DFT results

At the TM level, MgGeZnSe3 [P3m1] (remark: doubtful: the cell isn't fully relaxed) shows a formation energy of -0.6 eV per atom. At the TM level, the Ir-Pt-Ni-Al compound IrPtNi2Al4 [I4mm] (remark: doubtful: it includes the strain energy of another functional's geometry) shows a formation energy of -0.8 eV per atom.